Ta2WO8 (tantalum tungsten oxide) (space group Cm, no. 8) (+2.25% biaxial strain in the (001) plane) was studied in GGA-PBEsol, where its lowest optical phonon at the zone centre (negative if imaginary) equals -285.2 cm⁻¹. Within PET-OMat-S (machine-learned potential), intermetallic Co2LiSn (space group Fm-3m, no. 225) is found to have a lowest optical phonon at the zone centre (negative if imaginary) of 177.3 cm⁻¹. Within GGA-PBEsol, Ba2SSe (space group P4/mmm) is found to have a lowest optical phonon at the zone centre (negative if imaginary) of 56.35 cm⁻¹, a mean electronic relative permittivity of 5.244, a mean lattice thermal conductivity at 300 K of 4.461 W/(m K), a lattice thermal conductivity across the c axis at 300 K of 4.489 W/(m K), a lattice thermal conductivity along the c axis at 300 K of 4.405 W/(m K) and a mean lattice thermal conductivity at 300 K with a single isotope of each element of 4.493 W/(m K). Within HSE, MgSc2Se (magnesium scandium selenide) (space group R-3m, no. 166) is found to have a lowest optical phonon at the zone centre (negative if imaginary) of 152.1 cm⁻¹. TiAl3-type TaPd3 (+1.2% uniaxial strain along [100]) was studied in EAM (force field), where its lowest optical phonon at the zone centre (negative if imaginary) equals 96.85 cm⁻¹. Within HSE, V5Mo3 (space group P4/mmm) is found to have a lowest optical phonon at the zone centre (negative if imaginary) of -88.93 cm⁻¹. Within SevenNet-0 (machine-learned potential), LaCr2Si2C (space group P4/mmm, no. 123) (-0.5% uniaxial strain along [001]) is found to have a lowest optical phonon at the zone centre (negative if imaginary) of 99.32 cm⁻¹. ordered Mg0.25Cd0.75Se0.25Te0.75 (space group Pmm2, no. 25) (+1% uniaxial strain along [010]) was studied in r²SCAN, where its lowest optical phonon at the zone centre (negative if imaginary) equals 32.97 cm⁻¹, its mean electronic relative permittivity equals 6.609 and its long-wavelength refractive index (mean over directions) equals 2.571. MgHg2Zn3S6 (magnesium mercury zinc sulfide) (space group P3m1, no. 156) (at 1.5 GPa) was studied in r²SCAN, where its lowest optical phonon at the zone centre (negative if imaginary) equals 18.93 cm⁻¹. Mn2Ge (space group P63/mmc) was studied in GGA-PBEsol, where its lowest optical phonon at the zone centre (negative if imaginary) equals -54.78 cm⁻¹. Within HSE12, MgCd3O4 (space group P-43m) (+1.5% uniaxial strain along [110], other dimensions held) is found to have a lowest optical phonon at the zone centre (negative if imaginary) of 89.92 cm⁻¹. NiP (nickel phosphide) (space group Cmcm, no. 63) (on the lattice of MoP) was studied in GGA-PBEsol, where its lowest optical phonon at the zone centre (negative if imaginary) equals -146.0 cm⁻¹. Within LDA, KCl2F (space group P4/mmm, no. 123) is found to have a lowest optical phonon at the zone centre (negative if imaginary) of 60.76 cm⁻¹, a mean electronic relative permittivity of 3.383, a long-wavelength refractive index (mean over directions) of 1.839 and a birefringence (extraordinary less ordinary index) of 0.871. Within r²SCAN, PbCd2S3 (lead cadmium sulfide) (space group Imm2, no. 44) (+4.5% uniaxial strain along [001]) is found to have a lowest optical phonon at the zone centre (negative if imaginary) of 23.76 cm⁻¹, a mean electronic relative permittivity of 5.838 and a long-wavelength refractive index (mean over directions) of 2.416. Within MACE-MPA-0 (machine-learned potential), CrTiSiC3 (space group P3m1, no. 156) (on the lattice of WTiSiC3) is found to have a lowest optical phonon at the zone centre (negative if imaginary) of 96.30 cm⁻¹. Within HSE, intermetallic MgYIr2Ga2 (space group P-3m1, no. 164) (-2% biaxial strain in the (0001) plane) is found to have a lowest optical phonon at the zone centre (negative if imaginary) of 85.13 cm⁻¹.